{"formula": "reaction MoHCp(CO)3* + H* → MoH(CO)3* + CpH* on Mo(110)", "xc": "r2SCAN+rVV10//rev-vdW-DF2", "remark": "this method puts whole depositions too far uphill", "reaction energy (each species adsorbed separately) [eV]": 0.38}
{"formula": "a-SiO_x with x = 1.5 (simulation cell: Si44O66)", "case": "reaction Si-Si + NH3 → Si-NH2 + H-Si of one molecule with one Si-Si bond, scission of a representative 2.29 Å Si–Si bond, attacked end attached to 2 O and 2 Si, leaving end to 1 O and 3 Si at 101°, 104° and 110° relative to the scissile bond", "xc": "transition-state theory on r2SCAN+rVV10", "remark": "not checked against measurements; the glass is a bond-switching model; other bonds change too; no tunnelling or back reaction", "log10 of the prefactor in s⁻¹ (including the zero-point term, 25 °C)": 12.8, "log10 of the rate constant in s⁻¹ (once the molecule is beside the bond, 400 °C)": -13.0, "log10 of the rate per bond in s⁻¹ (in equilibrium with the gas at 1 bar, 400 °C)": -15.0, "log10 of the prefactor in s⁻¹ (including the zero-point term, 400 °C)": 11.6, "log10 of the rate constant in s⁻¹ (once the molecule is beside the bond, 900 °C)": -2.9, "log10 of the rate per bond in s⁻¹ (in equilibrium with the gas at 1 bar, 900 °C)": -6.4}
{"formula": "thermal ALD of Rh on Rh(211) using Rh(C2H4)2(acac) and NH3", "case": "doses: 10 Pa for 2 s then 100 Pa for 10 s, with 5 s purges, acac: acetylacetonate", "xc": "a mean-field microkinetic model on r2SCAN+rVV10//rev-vdW-DF2 (worse than guessing on published processes)", "remark": "this model missed its lab check; every site acts as a step edge in the model; the model has no sink for the precursor's carbon, so any that stays limits growth; no sign that the precursor is stable; saturation is unsure, as dense layers rebuild the surface; the slab's lower magnetic state isn't used", "highest temperature of the ALD window (scanned from 50 to 400 °C) [°C]": 400}
{"formula": "separation of S(OH)⁺ into S⁺ and OH fragments in vacuum", "xc": "ωB97M-V//ωB97X-D3(BJ)", "remark": "not checked against measurements", "dissociation energy at 0 K [eV]": 4.33}
{"formula": "otherwise H-covered Si(110)", "case": "cell's unreacted Ge-H bonds (1, held in place) around the step SiH2Cl* → SiH* + HCl(g) (at two bonded surface atoms (Ge-SiH2Cl and Ge-H)), 1.3 nm² cell", "xc": "PBEsol Born charges", "remark": "not checked against measurements; the product may have lower forms; rough, from few k-points", "summed infrared intensity of their stretches (after the step, field normal to the surface) [km/mol]": 10}
{"formula": "*CCHCCHCH(C)O + *O → *CCHCCCH(C)O + *OH on Ru(10-15)", "xc": "r2SCAN+rVV10//rev-vdW-DF2", "remark": "not checked against measurements", "reaction energy (each species adsorbed separately) [eV]": 0.41}
{"formula": "BPSG dielectric containing three boron and two phosphorus atoms per 14 silicon atoms (represented by Si28B6P4O75)", "case": "one He atom, at one cell's bottleneck, in a ring of 5 Si, 3 B, 1 P and 9 O atoms, centred 1.91 Å from the nearest atom of the undisturbed glass, closest contact He to B 2.22 Å", "xc": "r2SCAN+rVV10", "remark": "the glass is a bond-switching model", "length of the hop over the barrier [Å]": 7.0, "largest net move of an atom of the glass in the hop over the barrier [Å]": 0.0, "barrier of that single hop from its shallower side (at coarser settings) [eV]": 0.35, "barrier of that single hop from its deeper side (at coarser settings) [eV]": 0.39}
{"formula": "low-density amorphous InGaZnO4 (5.53 g/cm³)", "case": "Ga atom (with a share of the trapped electrons; neighbours O at 1.85, 1.87 and 1.90 Å; nearest metal In at 2.65 Å; 1.79 Å from the defect) at an O vacancy (charge 0; the missing O was bonded to 3 In and 1 Ga; nearest metals In at 1.7 Å, Ga at 1.8 Å, In at 2.4 Å, In at 2.6 Å and Zn at 3.3 Å)", "xc": "HSE06 ΔSCF on r2SCAN geometries", "remark": "not checked against measurements; a learned potential made the glass", "core-level Ga 2p binding-energy shift (relative to its element's mean in the defect-free film) [eV]": -0.66}
{"formula": "amorphous indium gallium zinc oxide with an atomic ratio of In:Ga:Zn = 3:2:1", "case": "In atom (bonded to 5 O; 2.59 Å from the defect) at interstitial H (charge +1; as a hydroxyl; nearest metals In at 2.4 Å, In at 2.6 Å, Ga at 2.6 Å, Ga at 2.6 Å and Zn at 2.7 Å)", "xc": "HSE06 on r2SCAN geometries", "remark": "such values missed their lab check, which had only other elements; a learned potential made the glass", "quadrupole coupling C_Q of ¹¹⁵In [MHz]": -226}
{"formula": "monoclinic HfO2", "sg": "P21/c", "case": "silicon atom occupying a hafnium lattice site (Si_Hf)", "xc": "HSE06", "distance from the Si atom to its nearest neighbour, O (charge +4) [Å]": 1.67, "displacement of the Si atom from the lattice site (charge +4) [Å]": 0.57, "distance from the Si atom to its nearest neighbour, O (charge +2) [Å]": 1.64, "displacement of the Si atom from the lattice site (charge +2) [Å]": 0.64, "distance from the Si atom to its nearest neighbour, O (charge 0) [Å]": 1.64, "displacement of the Si atom from the lattice site (charge 0) [Å]": 0.53}
{"formula": "activated complex through which SiH2Cl2 oxidatively adds to Co(CO)2(NO) in the gas phase to yield CoH(SiHCl2)(CO)2(NO)", "case": "singlet-state reaction", "xc": "ωB97X-D3(BJ)", "remark": "spin-contaminated", "Si-H distance (breaking bond) [Å]": 1.57, "Si-H Mayer bond order (breaking bond)": 0.59, "Co-Si distance (forming bond) [Å]": 2.45, "Co-Si Mayer bond order (forming bond)": 0.47, "Co-H distance (forming bond) [Å]": 1.62, "Co-H Mayer bond order (forming bond)": 0.35}
{"formula": "amorphous indium gallium zinc oxide with an atomic ratio of In:Ga:Zn = 2:2:1", "case": "In atom (bonded to 5 O at 2.05 to 2.25 Å), quenched sample no. 6, free of defects", "xc": "r2SCAN with semicore states", "remark": "such values missed their lab check, which had only other elements; a learned potential made the glass", "quadrupole coupling C_Q of ¹¹⁵In [MHz]": 453}
{"formula": "φ-AgIn2", "sg": "I4/mcm", "xc": "r²SCAN", "remark": "not checked against measurements", "Fermi surface area summed over both spins [Å⁻²]": 31.9, "mean Fermi velocity [×10⁵ m/s]": 13.1, "density of states at the Fermi level [states/(eV atom)]": 0.367}
{"formula": "H-terminated Si(001)-(2×1) apart from the reaction site, with one subsurface As atom directly below the reaction site", "case": "reaction SiH2Cl2(g) → SiH2Cl* + Cl* (dissociative adsorption) at the two atoms of one dimer (bare Si and bare Si), surface cell area 2.36 nm²", "xc": "transition-state theory on HSE06-D3(BJ)//r2SCAN+rVV10", "remark": "r2SCAN+rVV10 missed its lab check on barriers; a barrierless path may exist", "log10 of the rate of crossing the barrier in s⁻¹ (from the gas at 1 Torr, per free site, 400 °C)": 2.6, "log10 of the rate of crossing the barrier in s⁻¹ (from the gas at 1 Torr, per free site, 600 °C)": 2.4, "log10 of the rate of crossing the barrier in s⁻¹ (from the gas at 1 Torr, per free site, 800 °C)": 2.3, "log10 of the rate of crossing the barrier in s⁻¹ (from the gas at 1 Torr, per free site, 1000 °C)": 2.2, "log10 of the rate constant of crossing the barrier in s⁻¹ (from the adsorbed state, 400 °C)": 9.6, "log10 of the rate constant of crossing the barrier in s⁻¹ (from the adsorbed state, 600 °C)": 10.1}
{"formula": "the fcc Cu(111) / 12 C atoms per nm² / fcc Cu(111) junction", "case": "listed from the bottom up, close-packed rows parallel, the two leads twinned", "xc": "r2SCAN + Landauer transport", "remark": "this method missed its lab check on sharp joins of pure metals; an idealized interface; a lower structure may exist", "specific resistance [fΩ m²]": 0.828, "mean electron reflection probability [%]": 48.0, "Landauer conductance per area [×10¹⁵ S/m²]": 0.5800}
{"formula": "PtI4", "sg": "Pbca", "xc": "rev-vdW-DF2", "remark": "not checked against measurements", "harmonic enthalpy of formation at 298 K (from solid Pt and I2 gas at 1 bar) [eV/atom]": -0.428}
{"formula": "intermetallic Ni2Al3", "sg": "P-3m1", "case": "Cl atom occupying an Al lattice site, Al sublattice, 2d sites", "xc": "r²SCAN", "relaxation volume (180-site supercell) [Å³]": 7.0, "distance from the defect atom to the nearest Ni atom [Å]": 2.20, "displacement of the Cl defect atom from the center of its site [Å]": 0.63, "Bader charge of the Cl defect atom [e]": -0.81}
{"formula": "surface reaction SiH2OC(CH3)(CHC(CH3)(O))(ads) → acac(ads) + SiH2(ads) on NiSi2(111) with Si termination", "case": "acac: acetylacetonate", "xc": "RPBE//rev-vdW-DF2", "remark": "not checked against measurements", "reaction energy (each species adsorbed separately) [eV]": 0.31}
{"formula": "gas-phase ligand-exchange reaction Nb(CH3)3Cl2 + BH3 → NbH(CH3)3Cl + BH2Cl", "xc": "ωB97X-D3(BJ)", "reaction entropy at 298 K and 1 bar [J/(mol K)]": 21.0, "zero-point contribution to the reaction enthalpy [kJ/mol]": 1.9}
{"formula": "thermal ALD of TiSi2 on Si-terminated C54-TiSi2(111) from Ti(N(CH3)2)4, then SiH3Cl", "case": "doses: 10 Pa for 2 s then 100 Pa for 10 s, with 5 s purges", "xc": "a mean-field microkinetic model on optB88-vdW//rev-vdW-DF2 (worse than guessing on published processes)", "remark": "this model missed its lab check; growth from the precursor alone may be false; the model has no sink for the precursor's carbon, so any that stays limits growth; saturation is unsure, as dense layers rebuild the surface; no growth of TiSi2, with solid SiC favoured; that may be false, as this functional puts deposition too far uphill", "net Si growth per cycle (100 °C) [atoms/nm²]": 0.00, "net Ti growth per cycle (100 °C) [atoms/nm²]": 0.00}
{"formula": "otherwise H-covered Si(001)-2×1, with one Sb atom just under the site", "case": "reaction Cl* + H* → HCl(g) (recombinative desorption) at the two atoms of one dimer (Si-Cl and Si-H), 2.36 nm² cell", "xc": "transition-state theory on RPBE//r2SCAN+rVV10", "remark": "r2SCAN+rVV10 missed its lab check on barriers", "log10 of the rate constant of crossing the barrier in s⁻¹ (400 °C)": -0.3, "log10 of the rate constant of crossing the barrier in s⁻¹ (600 °C)": 2.9, "log10 of the rate constant of crossing the barrier in s⁻¹ (800 °C)": 5.0, "log10 of the rate constant of crossing the barrier in s⁻¹ (1000 °C)": 6.3}
{"formula": "InAl7N8", "sg": "Cm", "case": "Mo on In's site, an ordered alloy", "xc": "HSE06", "distance from the Mo atom to its nearest neighbour, N (charge 0) [Å]": 1.98, "displacement of the Mo atom from the lattice site (charge 0) [Å]": 0.18, "distance from the Mo atom to its nearest neighbour, N (charge -1) [Å]": 2.04, "displacement of the Mo atom from the lattice site (charge -1) [Å]": 0.16}
{"formula": "polar o-phase (Pca21) Hf0.5Zr0.5O2 (001) film with 6 layers of metal ions and vacuum on both sides", "case": "each surface loses 2 O per 26 Å² cell and gains 2 F per atom lost, polar direction c, Hf and Zr ordered in alternate layers, face polarities refer to the film as cut", "xc": "r2SCAN on r2SCAN+rVV10 geometries", "remark": "not checked against measurements; the film left that phase as it relaxed, and what it became depends on the search; rough, as the bare film leaves this phase", "energy change from the bare film (per O replaced by 2 F, taking up HF and giving off H2O, negative if favorable) [eV]": -2.641}
{"formula": "monoclinic P21/c ZrO2 co-doped with Si (6.25%) and Ti (6.25%) on the cation sublattice", "case": "cell and ions relaxed to zero stress, single Zr28Si2Ti2O64 SQS cell", "xc": "r2SCAN+rVV10", "remark": "not checked against measurements; the monoclinic phase is strongly distorted", "Hill bulk modulus [GPa]": 181, "Hill shear modulus [GPa]": 81}
{"formula": "polar orthorhombic (Pca21) ZrO2 with Sc on 6.25% of the cation sites and compensating vacancies on 1.56% of the O sites", "case": "(001) film at 0% biaxial strain, one quasi-random Zr30Sc2O63 cell, single domain, axis 1 the long one and 3 along the polarization as counted from fluorite", "xc": "r²SCAN", "remark": "not checked against measurements", "elastic constant C44 [GPa]": 79, "elastic constant C55 [GPa]": 76, "elastic constant C66 [GPa]": 110}
{"formula": "single Sb atom on free-standing graphene with a divacancy, 4 rim atoms replaced by N and O in turn", "case": "adatom at its binding site", "xc": "r2SCAN+rVV10", "remark": "this method missed its lab check", "distance from the sheet's mid-plane [Å]": 0.94}
{"formula": "Si dangling bond (backed by two N and one O) with added NH2 near the interface of Si4O5N2 on Si(001)", "case": "1.9 Å deep in a-Si4O5N2, measured from interface 1", "xc": "HSE06", "remark": "one site in one model; the site was built around H, so may be tight; a lower structure may be missing; not checked against measurements", "passivation reaction energy (negative if exothermic) exchanging atoms with N2 molecules and H2 molecules (Fermi level at mid-gap of Si) [eV]": -2.55, "passivation reaction energy (negative if exothermic) from NH3, releasing 1/2 H2 (Fermi level at mid-gap of Si) [eV]": -1.43}
{"formula": "amorphous ternary oxide containing indium and gallium in a mole ratio of 3 to 1", "case": "metal with a share of the trapped electrons at interstitial H (charge -1; with two electrons trapped on metals)", "xc": "LAK on r2SCAN geometries", "remark": "such values missed their lab check; a learned potential made the glass; some sites may ionize in a larger cell; some sites include a lasting rearrangement of the glass; most sites are probably less stable than at charge +1", "size of the quadrupole coupling C_Q of ⁷¹Ga (mean over 4 sites where that is Ga) [MHz]": 16.0, "size of the quadrupole coupling C_Q of ⁷¹Ga (lowest of 4 sites where that is Ga) [MHz]": 14.0, "size of the quadrupole coupling C_Q of ⁷¹Ga (highest of 4 sites where that is Ga) [MHz]": 20.7, "scatter (1σ) of the size of the quadrupole coupling C_Q of ⁷¹Ga (over 4 sites where that is Ga) [MHz]": 3.1}
{"formula": "parallel bilayer of HfS2 on H-MoTe2 sliding from AbA BcA to AbA CaB stacking", "case": "sites labeled bottom to top, uppercase for anions and lowercase for cations, strained to the same lattice parameter", "xc": "rev-vdW-DF2", "remark": "not checked against measurements", "lattice constant [Å]": 3.568}
{"formula": "polar orthorhombic (Pca21) HfO2 with Sc on 3.12% of the cation sites and F on 1.56% of the anion sites", "case": "stress-free, one quasi-random Hf31ScO63F cell, single domain, axis 1 the long one and 3 along the polarization as counted from fluorite", "xc": "r2SCAN+rVV10", "remark": "not checked against measurements", "piezoelectric constant d33 [pm/V]": -2.0, "piezoelectric constant d31 [pm/V]": -2.5, "piezoelectric constant d32 [pm/V]": -1.9, "piezoelectric constant d15 [pm/V]": -2.4, "piezoelectric constant d24 [pm/V]": 6.3, "piezoelectric constant d33,f of a clamped film (along c) [pm/V]": -3.31}
{"formula": "polar orthorhombic (Pca21) HfO2 with uncompensated vacancies on 1.56% of the O sites", "case": "(111) film at -2% biaxial strain, Hf32O63 cell", "xc": "PBEsol", "remark": "not checked against measurements", "lattice constant a [Å]": 5.178, "lattice constant b [Å]": 4.980, "lattice constant c [Å]": 5.002}
{"formula": "single gas-phase pair of neutral Cu atoms", "case": "most stable electronic state found within the spin-unrestricted approach", "xc": "scalar-relativistic r2SCAN", "net number of unpaired spins (0.25 Å apart)": 2, "net number of unpaired spins (0.3 Å apart)": 2, "net number of unpaired spins (0.35 Å apart)": 0.00, "net number of unpaired spins (0.4 Å apart)": 0.00, "net number of unpaired spins (0.45 Å apart)": 0.00, "net number of unpaired spins (0.5 Å apart)": 0.00}